{"formula": "CoSi2", "sg": "Fm-3m, cubic", "case": "unsupported (100) film with a thickness of 1.24 nm, made, 9 atomic layers, both faces Si-terminated, 300 K, current along [001]", "xc": "RPBE on rescaled r2SCAN geometries", "remark": "not checked against measurements", "width-normalized ballistic conductance at ΔE_F = -0.2 eV [G₀/nm]": 15.0, "width-normalized ballistic conductance at ΔE_F = -0.1 eV [G₀/nm]": 15.4, "width-normalized ballistic conductance at ΔE_F = +0.1 eV [G₀/nm]": 13.9, "width-normalized ballistic conductance at ΔE_F = +0.2 eV [G₀/nm]": 12.3}
{"formula": "Co", "sg": "Fm-3m", "case": "free-standing 1.8 nm thick (111) film, 9 atomic layers, 300 K, current along [1-21]", "xc": "PBEsol", "remark": "not checked against measurements; a lower magnetic state may have been missed", "ballistic conductance normalised to width [G₀/nm]": 29.8, "ballistic conductance per unit cross-sectional area [×10¹⁵ S/m²]": 1.28, "specific ballistic conductance (G/A) divided by its bulk value": 0.766, "σ/σ_bulk in the constant relaxation time approximation with τ = τ_bulk": 0.786, "G↑/(G↑ + G↓) in the ballistic limit (↑ = majority spin) [%]": 38}
{"formula": "Rh", "sg": "Fm-3m, cubic", "case": "unsupported (100) film with a thickness of 0.76 nm, made, 4 atomic layers, with 6.9 F atoms/nm² adsorbed in an ordered layer on the top face, 300 K, current along [011]", "xc": "r2SCAN", "remark": "not checked against measurements; magnetic here, unlike the bulk, perhaps spuriously; functionals differ widely on its moments", "width-normalized ballistic conductance at ΔE_F = -0.2 eV [G₀/nm]": 15.8, "width-normalized ballistic conductance at ΔE_F = -0.1 eV [G₀/nm]": 14.6, "width-normalized ballistic conductance at ΔE_F = +0.1 eV [G₀/nm]": 11.8, "width-normalized ballistic conductance at ΔE_F = +0.2 eV [G₀/nm]": 11.0}
{"formula": "TiSi2", "sg": "Cmcm, orthorhombic", "case": "unsupported (110) film with a thickness of 0.46 nm, made, 8 atomic layers, both faces Si-terminated and cut 0.40 Å above the next Si layer, 300 K, current along [001]", "xc": "PBEsol on rescaled r2SCAN geometries", "remark": "not checked against measurements", "ballistic conductance normalised to width [G₀/nm]": 4.51, "ballistic conductance per unit cross-sectional area [×10¹⁵ S/m²]": 0.772, "specific ballistic conductance (G/A) divided by its bulk value": 2.01, "σ/σ_bulk in the constant relaxation time approximation with τ = τ_bulk": 1.39}
{"formula": "CuAl2", "sg": "I4/mcm", "case": "free-standing 1.98 nm thick (110) film, 19 atomic layers, both faces Al-terminated and cut 0.77 Å above the next Cu layer, 300 K, current along [1-1-1]", "xc": "RPBE on rescaled r2SCAN geometries", "remark": "not checked against measurements", "ballistic conductance normalised to width [G₀/nm]": 23.3, "ballistic conductance per unit cross-sectional area [×10¹⁵ S/m²]": 0.896, "specific ballistic conductance (G/A) divided by its bulk value": 0.922, "σ/σ_bulk in the constant relaxation time approximation with τ = τ_bulk": 0.775}
{"formula": "Ir", "sg": "Fm-3m, cubic", "case": "unsupported (110) film with a thickness of 0.68 nm, made, 5 atomic layers, with 9.5 N atoms/nm² adsorbed in an ordered layer on the top face, 300 K, current along [001]", "xc": "PBEsol + non-self-consistent spin-orbit coupling on rescaled r2SCAN geometries", "remark": "not checked against measurements", "width-normalized ballistic conductance at ΔE_F = -0.2 eV [G₀/nm]": 6.99, "width-normalized ballistic conductance at ΔE_F = -0.1 eV [G₀/nm]": 7.70, "width-normalized ballistic conductance at ΔE_F = +0.1 eV [G₀/nm]": 6.59, "width-normalized ballistic conductance at ΔE_F = +0.2 eV [G₀/nm]": 6.00}
{"formula": "Cu", "sg": "Fm-3m", "case": "free-standing 0.76 nm thick (110) film, 6 atomic layers, with 5.5 O atoms/nm² adsorbed in an ordered layer on the top face, 300 K, current along [001]", "xc": "RPBE on rescaled r2SCAN geometries", "remark": "not checked against measurements", "ballistic conductance normalised to width [G₀/nm]": 6.18, "ballistic conductance per unit cross-sectional area [×10¹⁵ S/m²]": 0.615, "specific ballistic conductance (G/A) divided by its bulk value": 0.585, "σ/σ_bulk in the constant relaxation time approximation with τ = τ_bulk": 0.277, "ballistic conductance normalised by that of the bare film for the same transport direction": 0.628}
{"formula": "NiSi2", "sg": "Fm-3m, cubic", "case": "unsupported (100) film with a thickness of 0.72 nm, made, 5 atomic layers, both faces Si-terminated, 300 K, current along [011]", "xc": "RPBE on rescaled r2SCAN geometries", "remark": "not checked against measurements", "width-normalized ballistic conductance at ΔE_F = -0.2 eV [G₀/nm]": 9.18, "width-normalized ballistic conductance at ΔE_F = -0.1 eV [G₀/nm]": 9.26, "width-normalized ballistic conductance at ΔE_F = +0.1 eV [G₀/nm]": 9.24, "width-normalized ballistic conductance at ΔE_F = +0.2 eV [G₀/nm]": 9.51}
{"formula": "NbAs", "sg": "I41md, tetragonal", "case": "unsupported (001) film with a thickness of 1.77 nm, made, 12 atomic layers, unlike faces with the top one Nb-terminated, with 8.3 N atoms/nm² adsorbed in an ordered layer on the top face, 300 K, current along the less conductive in-plane <100> axis", "xc": "r2SCAN", "remark": "not checked against measurements", "width-normalized ballistic conductance at ΔE_F = -0.2 eV [G₀/nm]": 8.52, "width-normalized ballistic conductance at ΔE_F = -0.1 eV [G₀/nm]": 8.05, "width-normalized ballistic conductance at ΔE_F = +0.1 eV [G₀/nm]": 4.69, "width-normalized ballistic conductance at ΔE_F = +0.2 eV [G₀/nm]": 3.60}
{"formula": "Os", "sg": "P63/mmc, hexagonal", "case": "unsupported (11-20) film with a thickness of 1.1 nm, made, 8 atomic layers, 300 K, current along [0001]", "xc": "PBEsol on rescaled r2SCAN geometries", "remark": "not checked against measurements; the relaxation wasn't fully converged; functionals differ widely on its moments", "ballistic conductance normalised to width [G₀/nm]": 15.2, "ballistic conductance per unit cross-sectional area [×10¹⁵ S/m²]": 1.08, "specific ballistic conductance (G/A) divided by its bulk value": 0.744, "σ/σ_bulk in the constant relaxation time approximation with τ = τ_bulk": 0.355}
{"formula": "TaP", "sg": "I41md", "case": "free-standing 0.65 nm thick (112) film, 6 atomic layers, unlike faces with the top one Ta-terminated, 300 K, current along [11-1]", "xc": "r2SCAN", "remark": "not checked against measurements; magnetic here, unlike the bulk, perhaps spuriously; functionals differ widely on its moments", "width-normalized ballistic conductance at ΔE_F = -0.2 eV [G₀/nm]": 1.71, "width-normalized ballistic conductance at ΔE_F = -0.1 eV [G₀/nm]": 1.49, "width-normalized ballistic conductance at ΔE_F = +0.1 eV [G₀/nm]": 1.68, "width-normalized ballistic conductance at ΔE_F = +0.2 eV [G₀/nm]": 2.34}
{"formula": "RuAl", "sg": "Pm-3m, cubic", "case": "unsupported (100) film with a thickness of 1.04 nm, made, 7 atomic layers, both faces Al-terminated, with 5.6 N atoms/nm² adsorbed in an ordered layer on the top face, 300 K, current along [011]", "xc": "r2SCAN", "remark": "not checked against measurements", "width-normalized ballistic conductance at ΔE_F = -0.2 eV [G₀/nm]": 9.77, "width-normalized ballistic conductance at ΔE_F = -0.1 eV [G₀/nm]": 8.17, "width-normalized ballistic conductance at ΔE_F = +0.1 eV [G₀/nm]": 6.99, "width-normalized ballistic conductance at ΔE_F = +0.2 eV [G₀/nm]": 6.45}
{"formula": "IrAl", "sg": "Pm-3m, cubic", "case": "unsupported (110) film with a thickness of 1.06 nm, made, 5 atomic layers, with 7.9 F atoms/nm² adsorbed in an ordered layer on the top face, 300 K, current along [1-10]", "xc": "RPBE on rescaled r2SCAN geometries", "remark": "not checked against measurements", "ballistic conductance normalised to width [G₀/nm]": 4.91, "ballistic conductance per unit cross-sectional area [×10¹⁵ S/m²]": 0.355, "specific ballistic conductance (G/A) divided by its bulk value": 1.10, "σ/σ_bulk in the constant relaxation time approximation with τ = τ_bulk": 0.772, "ballistic conductance normalised by that of the bare film for the same transport direction": 0.672}
{"formula": "MoP", "sg": "P-6m2", "case": "free-standing 1.75 nm thick (0001) film, 11 atomic layers, both faces Mo-terminated, with 5.5 O atoms/nm² adsorbed in an ordered layer on the top face, 300 K, current along [1-100]", "xc": "PBEsol + non-self-consistent spin-orbit coupling on rescaled r2SCAN geometries", "remark": "not checked against measurements", "ballistic conductance normalised to width [G₀/nm]": 12.5, "ballistic conductance per unit cross-sectional area [×10¹⁵ S/m²]": 0.556, "specific ballistic conductance (G/A) divided by its bulk value": 0.897, "σ/σ_bulk in the constant relaxation time approximation with τ = τ_bulk": 0.564, "ballistic conductance normalised by that of the bare film for the same transport direction": 0.895}
{"formula": "Ru", "sg": "P63/mmc, hexagonal", "case": "unsupported (10-10) film with a thickness of 2.35 nm, made, 20 atomic layers, both faces Ru-terminated and cut 0.78 Å above the next layer, 300 K, current along [1-210]", "xc": "PBEsol on rescaled r2SCAN geometries", "remark": "not checked against measurements; functionals differ widely on its moments", "width-normalized ballistic conductance at ΔE_F = -0.2 eV [G₀/nm]": 38.5, "width-normalized ballistic conductance at ΔE_F = -0.1 eV [G₀/nm]": 38.1, "width-normalized ballistic conductance at ΔE_F = +0.1 eV [G₀/nm]": 38.1, "width-normalized ballistic conductance at ΔE_F = +0.2 eV [G₀/nm]": 39.7}
{"formula": "Nb", "sg": "Im-3m", "case": "free-standing 0.67 nm thick (111) film, 7 atomic layers, 300 K, current along [10-1]", "xc": "PBEsol on rescaled r2SCAN geometries", "remark": "not checked against measurements; functionals differ widely on its moments", "width-normalized ballistic conductance at ΔE_F = -0.2 eV [G₀/nm]": 7.21, "width-normalized ballistic conductance at ΔE_F = -0.1 eV [G₀/nm]": 5.61, "width-normalized ballistic conductance at ΔE_F = +0.1 eV [G₀/nm]": 6.27, "width-normalized ballistic conductance at ΔE_F = +0.2 eV [G₀/nm]": 6.51}
{"formula": "NiAl", "sg": "Pm-3m", "case": "free-standing 1.21 nm thick (110) film, 6 atomic layers, with 8.6 F atoms/nm² adsorbed in an ordered layer on the top face, 300 K, current along [1-10]", "xc": "r2SCAN", "remark": "not checked against measurements", "width-normalized ballistic conductance at ΔE_F = -0.2 eV [G₀/nm]": 13.2, "width-normalized ballistic conductance at ΔE_F = -0.1 eV [G₀/nm]": 14.2, "width-normalized ballistic conductance at ΔE_F = +0.1 eV [G₀/nm]": 12.9, "width-normalized ballistic conductance at ΔE_F = +0.2 eV [G₀/nm]": 11.6}
{"formula": "RhSi", "sg": "P213, cubic", "case": "unsupported (111) film with a thickness of 0.81 nm, made, 12 atomic layers, unlike faces with the top one Rh-terminated and cut 0.81 Å above the next Si layer, 300 K, current along [1-21]", "xc": "PBEsol on rescaled r2SCAN geometries", "remark": "not checked against measurements; very sensitive to the Fermi level", "ballistic conductance normalised to width [G₀/nm]": 2.71, "ballistic conductance per unit cross-sectional area [×10¹⁵ S/m²]": 0.260, "specific ballistic conductance (G/A) divided by its bulk value": 2.56, "σ/σ_bulk in the constant relaxation time approximation with τ = τ_bulk": 1.33}
{"formula": "Al3Sc", "sg": "Pm-3m, cubic", "case": "unsupported (111) film with a thickness of 1.18 nm, made, 5 atomic layers, with 3.5 N atoms/nm² adsorbed in an ordered layer on the top face, 300 K, current along [10-1]", "xc": "r2SCAN", "remark": "not checked against measurements", "width-normalized ballistic conductance at ΔE_F = -0.2 eV [G₀/nm]": 5.45, "width-normalized ballistic conductance at ΔE_F = -0.1 eV [G₀/nm]": 5.35, "width-normalized ballistic conductance at ΔE_F = +0.1 eV [G₀/nm]": 4.40, "width-normalized ballistic conductance at ΔE_F = +0.2 eV [G₀/nm]": 4.95}
{"formula": "TiN", "sg": "Fm-3m, cubic", "case": "unsupported (100) film with a thickness of 2.33 nm, made, 11 atomic layers, 300 K, current along [001]", "xc": "RPBE on rescaled r2SCAN geometries", "remark": "not checked against measurements", "ballistic conductance normalised to width [G₀/nm]": 33.0, "ballistic conductance per unit cross-sectional area [×10¹⁵ S/m²]": 1.09, "specific ballistic conductance (G/A) divided by its bulk value": 0.991, "σ/σ_bulk in the constant relaxation time approximation with τ = τ_bulk": 0.931}
{"formula": "MoSi2", "sg": "I4/mmm", "case": "free-standing 0.91 nm thick (110) film, 4 atomic layers, 300 K, current along [1-1-1]", "xc": "PBEsol + non-self-consistent spin-orbit coupling on rescaled r2SCAN geometries", "remark": "not checked against measurements", "ballistic conductance normalised to width [G₀/nm]": 4.71, "ballistic conductance per unit cross-sectional area [×10¹⁵ S/m²]": 0.404, "specific ballistic conductance (G/A) divided by its bulk value": 2.61, "σ/σ_bulk in the constant relaxation time approximation with τ = τ_bulk": 1.77}
{"formula": "RhAl", "sg": "Pm-3m, cubic", "case": "unsupported (111) film with a thickness of 3.01 nm, made, 35 atomic layers, both faces Al-terminated, 300 K, current along [10-1]", "xc": "RPBE on rescaled r2SCAN geometries", "remark": "not checked against measurements", "width-normalized ballistic conductance at ΔE_F = -0.2 eV [G₀/nm]": 14.7, "width-normalized ballistic conductance at ΔE_F = -0.1 eV [G₀/nm]": 16.0, "width-normalized ballistic conductance at ΔE_F = +0.1 eV [G₀/nm]": 14.7, "width-normalized ballistic conductance at ΔE_F = +0.2 eV [G₀/nm]": 16.2}
{"formula": "W", "sg": "Im-3m, cubic", "case": "unsupported (100) film with a thickness of 0.63 nm, made, 4 atomic layers, 300 K, current along [011]", "xc": "r2SCAN", "remark": "not checked against measurements; magnetic here, unlike the bulk, perhaps spuriously; functionals differ widely on its moments", "width-normalized ballistic conductance at ΔE_F = -0.2 eV [G₀/nm]": 7.80, "width-normalized ballistic conductance at ΔE_F = -0.1 eV [G₀/nm]": 7.52, "width-normalized ballistic conductance at ΔE_F = +0.1 eV [G₀/nm]": 7.53, "width-normalized ballistic conductance at ΔE_F = +0.2 eV [G₀/nm]": 8.20}
{"formula": "TiAl", "sg": "P4/mmm, tetragonal", "case": "unsupported (111) film with a thickness of 0.46 nm, made, indices of the four-atom cell, 2 atomic layers, 300 K, current along [11-2]", "xc": "PBEsol on rescaled r2SCAN geometries", "remark": "not checked against measurements; a lower magnetic state may have been missed", "width-normalized ballistic conductance at ΔE_F = -0.2 eV [G₀/nm]": 4.21, "width-normalized ballistic conductance at ΔE_F = -0.1 eV [G₀/nm]": 4.03, "width-normalized ballistic conductance at ΔE_F = +0.1 eV [G₀/nm]": 3.95, "width-normalized ballistic conductance at ΔE_F = +0.2 eV [G₀/nm]": 4.37}
{"formula": "TaN", "sg": "P-6m2, hexagonal", "case": "unsupported (11-20) film with a thickness of 1.76 nm, made, 12 atomic layers, 300 K, current along [0001]", "xc": "PBEsol on rescaled r2SCAN geometries", "remark": "not checked against measurements", "width-normalized ballistic conductance at ΔE_F = -0.2 eV [G₀/nm]": 7.28, "width-normalized ballistic conductance at ΔE_F = -0.1 eV [G₀/nm]": 6.93, "width-normalized ballistic conductance at ΔE_F = +0.1 eV [G₀/nm]": 6.66, "width-normalized ballistic conductance at ΔE_F = +0.2 eV [G₀/nm]": 6.96}
{"formula": "Au", "sg": "Fm-3m, cubic", "case": "unsupported (111) film with a thickness of 1.43 nm, made, 6 atomic layers, 300 K, current along [1-21]", "xc": "RPBE on rescaled r2SCAN geometries", "remark": "not checked against measurements", "width-normalized ballistic conductance at ΔE_F = -0.2 eV [G₀/nm]": 14.9, "width-normalized ballistic conductance at ΔE_F = -0.1 eV [G₀/nm]": 15.2, "width-normalized ballistic conductance at ΔE_F = +0.1 eV [G₀/nm]": 15.4, "width-normalized ballistic conductance at ΔE_F = +0.2 eV [G₀/nm]": 15.6}
{"formula": "NiSi", "sg": "Pnma, orthorhombic", "case": "unsupported (010) film with a thickness of 3 nm, made, 18 atomic layers, 300 K, current along [001]", "xc": "PBEsol on rescaled r2SCAN geometries", "remark": "not checked against measurements", "ballistic conductance normalised to width [G₀/nm]": 16.4, "ballistic conductance per unit cross-sectional area [×10¹⁵ S/m²]": 0.424, "specific ballistic conductance (G/A) divided by its bulk value": 0.830, "σ/σ_bulk in the constant relaxation time approximation with τ = τ_bulk": 0.596}
{"formula": "Ag", "sg": "Fm-3m, cubic", "case": "unsupported (110) film with a thickness of 0.44 nm, made, 3 atomic layers, 300 K, current along [1-10]", "xc": "PBEsol + non-self-consistent spin-orbit coupling on rescaled r2SCAN geometries", "remark": "not checked against measurements", "width-normalized ballistic conductance at ΔE_F = -0.2 eV [G₀/nm]": 5.48, "width-normalized ballistic conductance at ΔE_F = -0.1 eV [G₀/nm]": 5.58, "width-normalized ballistic conductance at ΔE_F = +0.1 eV [G₀/nm]": 5.76, "width-normalized ballistic conductance at ΔE_F = +0.2 eV [G₀/nm]": 5.84}
{"formula": "Ta", "sg": "Im-3m, cubic", "case": "unsupported (110) film with a thickness of 3.98 nm, made, 17 atomic layers, 300 K, current along [001]", "xc": "r2SCAN", "remark": "not checked against measurements", "ballistic conductance normalised to width [G₀/nm]": 84.8, "ballistic conductance per unit cross-sectional area [×10¹⁵ S/m²]": 1.65, "specific ballistic conductance (G/A) divided by its bulk value": 0.938, "σ/σ_bulk in the constant relaxation time approximation with τ = τ_bulk": 0.871}
{"formula": "Pt", "sg": "Fm-3m, cubic", "case": "unsupported (110) film with a thickness of 0.69 nm, made, 5 atomic layers, 300 K, current along [1-10]", "xc": "RPBE on rescaled PBEsol geometries", "remark": "not checked against measurements", "ballistic conductance normalised to width [G₀/nm]": 17.1, "ballistic conductance per unit cross-sectional area [×10¹⁵ S/m²]": 1.88, "specific ballistic conductance (G/A) divided by its bulk value": 0.933, "σ/σ_bulk in the constant relaxation time approximation with τ = τ_bulk": 0.808}
{"formula": "ZrN", "sg": "Fm-3m, cubic", "case": "unsupported (111) film with a thickness of 1.19 nm, made, 9 atomic layers, both faces Zr-terminated, 300 K, current along [10-1]", "xc": "RPBE on rescaled r2SCAN geometries", "remark": "not checked against measurements", "width-normalized ballistic conductance at ΔE_F = -0.2 eV [G₀/nm]": 10.4, "width-normalized ballistic conductance at ΔE_F = -0.1 eV [G₀/nm]": 9.80, "width-normalized ballistic conductance at ΔE_F = +0.1 eV [G₀/nm]": 9.22, "width-normalized ballistic conductance at ΔE_F = +0.2 eV [G₀/nm]": 9.77}